Computed values

Calculations on W2Ge (Cmcm) with r2SCAN meta-GGA yield a computed VBM–CBM gap of 0.00 eV.

With the RPA on a reaction (on r2SCAN's orbitals, with some energies from r2SCAN), we obtain for I-copper tungsten sulfide (reaction: uptake_O2) (remark: with the correction of another form of a product) a −ΔE_RPA for O2 uptake of 4.30 eV per molecule.